DFT (r2SCAN) gives ordered In0.6Al0.4P0.4As0.6 [No. 160] (fixed In3Ga2P2As3 cell) a calculated smallest direct gap of 1.066 eV.
GFN1-xTB (tight binding) predicts that ZrSi5N8 [No. 6] ((100) in-plane biaxial strain of -1.6%) has a calculated smallest direct gap of 1.581 eV.
HSE06@PBE gives ZnSn3O4 [No. 99] a calculated smallest direct gap of 1.855 eV.
DFT (PBE) predicts that AlSb [F-43m] (+3% biaxial strain in the (111) plane, other dimensions held) has a calculated smallest direct gap of 0.704 eV. In the lab, unstrained AlSb (F-43m) shows a smallest direct gap of 2.22 eV (300 K, optical).